Computed values

DFT-HSE06 run on Si on C's site near the interface of nitrided SiO2 on the polar faces of 4H-SiC, 6.4 Å into the 4H-SiC from interface 1, the Si face, (0001), of 4H-SiC against nitrided SiO2, at a site bonded to 4 Si (remark: one site in one model) finished: integrated spin density in charge state 0 = 0.00 μB, length of the shortest bond formed by the Si atom, with Si, in the 0 charge state = 2.142 Å, net atomic charge on the Si atom from IAO population analysis, charge state 0 = -0.26 e
DFT-HSE06 run on interstitial hydrogen near the SiO2/Si(110) heterointerface, host a-SiO2, depth from interface 1: 4.4 Å, bonded neighbors: 1 O at q = +1, 1 Si at q = -1 (remark: one site in one model) finished: integrated spin density in charge state 0 = 1 μB, net atomic charge on the H atom from IAO population analysis, charge state 0 = 0.02 e, largest Hirshfeld atomic magnetic moment, on H, in charge state 0 = 0.80 μB
DFT-HSE06 run on Se-site Si in free-standing 1T-ZrSe2 single layer (remark: such sites, shapes and spins missed their lab check) finished: M_tot (spin only, q = -1) = 1 μB, nearest-neighbor Si–Zr distance in charge state -1 = 2.55 Å, Bader charge on Si (q = -1) = -0.86 e, M_tot (spin only, q = -2) = 0.0 μB, nearest-neighbor Si–Zr distance in charge state -2 = 2.56 Å, Bader charge on Si (q = -2) = -1.06 e
DFT-HSE06 run on O vacancy near the interface of HfO2/SiO2 on Si(001) (model 2), located 0.3 Å into the amorphous HfO2 film from interface 3, the second SiO2/HfO2 interface, bonded to 3 Hf atoms (remark: one site in one model) finished: integrated spin density in charge state 0 = 0.00 μB, shortest Hf···Hf separation across the vacancy, charge state 0 = 3.26 Å
DFT-HSE06 run on near-interface V_P, fully strained (pseudomorphic) In0.5Ga0.5P on GaAs(001), distance into In0.5Ga0.5P from interface 1: 3.5 Å, first coordination shell of 2 Ga and 2 In (remark: one site in one model) finished: integrated spin density in charge state -1 = 0.00 μB, minimum Ga-In distance across the vacancy (q = -1) = 2.90 Å
DFT-HSE06 run on interstitial gallium near the interface between amorphous Al2O3 and the underlying amorphous InGa3Zn2O8, 6.7 Å into the amorphous InGa3Zn2O8 from interface 1, bonded to 5 O at charge +3 (remark: one site in one model; the defect moves or rebonds away from this site) finished: integrated spin density in charge state +3 = 0.00 μB, shortest bond distance from the Ga atom, to a neighbouring O, charge state +3 = 1.874 Å, net atomic charge on the Ga atom from IAO population analysis, charge state +3 = 1.04 e
DFT-HSE06 run on C_O + H near the a-Al2O3/bixbyite-In2O3(001) interface, 0.4 Å from interface 1 on the amorphous Al2O3 side (remark: one site in one model; the passivant doesn't stay bonded at the defect; its depth differs with its charge) finished: integrated spin density in charge state +6 = 1 μB, largest Hirshfeld atomic magnetic moment, on C, in charge state +6 = 0.29 μB
DFT-HSE06 run on N on O's site near the interface of SiO2 on the polar faces of GaN, 2.3 Å into the amorphous SiO2 from interface 1, the Ga face, (0001), of GaN against SiO2, at a site bonded to 2 Si (remark: one site in one model) finished: integrated spin density in charge state -1 = 0.00 μB, shortest bond distance from the N atom, to a neighbouring Si, charge state -1 = 1.733 Å, net atomic charge on the N atom from IAO population analysis, charge state -1 = -1.06 e
DFT-HSE06 run on interstitial carbon near the 4H-SiC(0001)/Al2O3 interface, 4.0 Å into the amorphous Al2O3 from interface 2, the C face, (000-1), of 4H-SiC against Al2O3, bonded to 1 Al + 2 O at charge +2, bonded to 5 Al at charge -4 (remark: one site in one model; the defect moves or rebonds away from this site; its depth differs with its charge) finished: integrated spin density in charge state -4 = 0.00 μB, shortest bond distance from the C atom, to a neighbouring Al, charge state -4 = 1.883 Å, net atomic charge on the C atom from IAO population analysis, charge state -4 = -1.23 e
DFT-HSE06 run on O vacancy with 2 N in place of 2 O beside it near the interface of orthorhombic HfO2(100) on amorphous SiO2, offset 0.7 Å from interface no. 1 toward the interior of the orthorhombic HfO2 (remark: one site in one model) finished: integrated spin density in charge state +1 = 1 μB, largest Hirshfeld atomic magnetic moment, on N, in charge state +1 = 0.75 μB
DFT-HSE06 run on interstitial H near the interface of HfO2 on In-terminated InAs(001), 6.2 Å into the InAs from interface 1, the upper cation-terminated (001) face of InAs against HfO2, bonded to 1 As at charge +1, bonded to 1 In at charge -1 (remark: one site in one model; its depth differs with its charge) finished: integrated spin density in charge state -1 = 0.00 μB, shortest bond distance from the H atom, to a neighbouring In, charge state -1 = 1.900 Å, net atomic charge on the H atom from IAO population analysis, charge state -1 = -0.24 e
DFT-HSE06 run on an O vacancy near the interface of amorphous La2O3 on amorphous HfO2, 4.3 Å into the amorphous HfO2 from interface 1, at a site bonded to 3 Hf (remark: one site in one model) finished: integrated spin density in charge state 0 = 0.00 μB, shortest Hf···Hf separation across the vacancy, charge state 0 = 3.44 Å
DFT-HSE06 run on Si_2Ge≡Ge• dangling bond with added F, near the SiO2/relaxed Si0.75Ge0.25(001) interface, 1.4 Å from interface 1 on the Si0.75Ge0.25 side (remark: one site in one model) finished: integrated spin density in charge state 0 = 0.00 μB, shortest bond distance from the F atom, to a neighbouring Ge, charge state 0 = 1.758 Å, net atomic charge on the F atom from IAO population analysis, charge state 0 = -0.53 e
RPBE-D3(0) on r²SCAN+rVV10 geometries run on one H atom on free-standing monolayer h-BN with a four-atom hole (one N and its three neighbours) whose 6 rim atoms each carry one H, as landed finished: total spin magnetic moment = 1 μB
DFT-HSE06 run on Al vacancy near the interface of Al0.25Ga0.75N strained in-plane to the GaN(0001) lattice, 1.0-Å depth in Al0.25Ga0.75N relative to interface 2, where Al0.25Ga0.75N meets the (000-1) N-face of GaN, 4 bonds to N (remark: one site in one model) finished: integrated spin density in charge state -2 = 1 μB, shortest N···N separation across the vacancy, charge state -2 = 3.47 Å, largest Hirshfeld atomic magnetic moment, on N, in charge state -2 = 0.75 μB
DFT-HSE06 run on interstitial H near the Al2O3–GaAs(001) interface (As-terminated GaAs), defect 1.0 Å deep in GaAs from its bottom As-terminated (001) face (interface 2, with Al2O3), +1 state bonded to 1 As, -1 state to 1 As (remark: one site in one model) finished: integrated spin density in charge state +1 = 0.00 μB, shortest bond distance from the H atom, to a neighbouring As, charge state +1 = 1.522 Å, net atomic charge on the H atom from IAO population analysis, charge state +1 = -0.02 e